Q: What does rev-vdW-DF2 give for the band of the up-and-down vibration of H bonded to three Ru (one mode per cell) at the reacting site after the step NH3 → NH2* + H* (NH3 dissociates at a bond to H) on adsorbate-free Ru(0001) (1.0 nm² cell) (remark: not checked against measurements; the product may have lower forms)?
A: The per-cell infrared absorption intensity for light polarized normal to the surface is 0.1 km/mol.

Task: estimate the RPBE//r²SCAN+rVV10 result for the reaction SiH3Cl(g) → SiH3* + Cl* (dissociative adsorption) at two neighbouring top atoms (bare C and bare C) on 4H-SiC(000-1) with H on all other sites (0.98 nm² cell) (remark: r2SCAN+rVV10 missed its lab check on barriers; a spin crossing wasn't calculated; its electronic state is in doubt).
Answer: transition-state energy relative to the adsorbed state 0.77 eV, ΔE‡ measured from the infinitely separated reactants 0.97 eV, reverse barrier 2.85 eV and Ea,overall (largest energy increase from any state to a later one) 0.97 eV

Task: estimate the CCSD(T)//ωB97X-D3(BJ) result for dissociative electron attachment to gas-phase Rh(CO)(N2) producing Rh(CO)⁻ and N2 (remark: not checked against measurements; some of this molecule's thresholds have a large triples correction).
Answer: reaction threshold energy from thermochemistry at 0 K -0.63 eV

Q: What does rev-vdW-DF2 give for Al(acac)(CH3)/Ni(111) (acac: acetylacetonate) (remark: this method missed its lab check)?
A: The formation energy relative to Al(s), CH4(g), H2O(g) and H2(g) is 2.36 eV.

Task: estimate the r²SCAN-D4//ωB97X-D3(BJ) result for gaseous RhBr3 (name: rhodium tribromide) (remark: a ground state's spin is unsure).
Answer: singlet–triplet electronic energy gap (ET − ES) -0.19 eV and electronic energy of the quintet relative to the singlet -0.06 eV

Q: What does B2GP-PLYP-D3(BJ)//ωB97X-D3(BJ) give for the gas-phase ion-pair formation e⁻ + IrO2F → IrOF⁺ + O⁻ + e⁻ (remark: not checked against measurements; spin-contaminated)?
A: The reaction threshold energy from thermochemistry at 0 K is 13.98 eV.

Q: What does r²SCAN on r²SCAN+rVV10 geometries give for one triplet O2 molecule in porous OSG low-k dielectric (SiCOH) with Si:CH3 = 3:2 (represented by Si27C18O45H54) (at one cell's lowest site, centred 3.1 Å from the nearest atom of the undisturbed glass, closest contact O to H 2.83 Å) (remark: not checked against measurements; the glass is a bond-switching model; the search can miss sites where the gas takes an electron or reacts)?
A: The dissolution energy (referenced to the free gas, negative if favorable) is -0.09 eV.

Task: estimate the HSE06 ΔSCF on r²SCAN+rVV10 geometries result for a surface O atom (bonded to H and Ga, and to Si of the adsorbate; donating an H bond to O; 0.2 Å above the adsorbate-free surface's top heavy atom) beside intact adsorbed trisilylamine on amorphous InGaZnO4 bearing 6.9 OH groups per square nanometer (coverage 0.86 per nm²) (remark: its lab check passed, but had no case like this; one small patch, and a learned potential made the glass; the surface is metastable, as it has a lower form; at best metastable, as a reacted form is lower).
Answer: O 1s XPS peak position on a binding-energy scale zeroed at the adsorbate-free surface's vacuum level and calibrated with one measured line 536.93 eV and O 1s core-level shift with respect to the substrate line 2.39 eV

Q: What does HSE06 ΔSCF give for a Si atom (bonded to 3 O at 1.65 Å; 1.3 Å from the defect's centre; 0.8 Å into the amorphous SiO2 from the interface) at an O vacancy (charge 0; 0.4 Å into the amorphous Si3N4 from the interface) in a stack of SiO2/Si3N4 interface (remark: atoms' shifts narrowly missed their lab check; one small model of the interface; the frozen core made Si's shifts 12% too large in test molecules)?
A: The EB(Si 2p, with defect) − EB(Si 2p, same atom without defect) is -0.74 eV.

Task: estimate the r²SCAN+rVV10 result for GaEt3 adsorbed on bare bixbyite In2O3(111) (coverage 0.56 per nm², intact).
Answer: deformation energy of the substrate 0.17 eV, adsorbate deformation energy 0.60 eV, interaction energy of the deformed adsorbate and surface -2.65 eV and nonlocal vdW term of the adsorption energy -0.67 eV

Task: estimate the r²SCAN result for a freestanding 1.76 nm thick membrane with (111) surface orientation, made of cubic rhodium [Fm-3m, no. 225] (8 atomic layers, 300 K, current along [10-1]) (remark: not checked against measurements; the relaxation wasn't fully converged; magnetic here, unlike the bulk, perhaps spuriously; its moments are unsure; functionals differ widely on its moments).
Answer: conductance per unit width in the ballistic limit 41.0 G₀/nm, G_ballistic/A 1.81 ×10¹⁵ S/m², ballistic conductance per unit area normalised by its bulk value 0.782, relative conductivity σ/σ_bulk (constant-τ approximation, same τ for both) 0.638 and G↑/(G↑ + G↓) in the ballistic limit (↑ = majority spin) 50 %

Q: What does r²SCAN give for the Σ39 (752)[-111] symmetric tilt grain boundary in bcc W (remark: not checked against measurements)?
A: The work of separation from the relaxed surface energies of the pristine crystal is 4.85 J/m² and the work of cohesion of the perfect crystal across the grain-boundary planes is 7.58 J/m².